Computed values

Crystal	Case	Method	Remark	Initial-state O 1s binding-energy shift (relative to its element's mean in the defect-free film) [eV]	Initial-state O 1s binding-energy shift (relative to the same atom without the defect) [eV]
amorphous InGaZnO4 of low density (4.75 g/cm³)	O atom (bonded to 2 In and 1 Zn; 3.91 Å from the defect) at an O vacancy (charge +2; the missing O was bonded to 2 In and 1 Ga; nearest metals In at 2.1 Å, In at 2.3 Å, Ga at 2.7 Å, Ga at 3.3 Å and Ga at 3.9 Å)	r²SCAN	not checked against measurements; a learned potential made the glass; without the cell's charged background, about 0.2 eV higher per unit of positive charge; with the core hole its sign may differ	-0.18	-0.07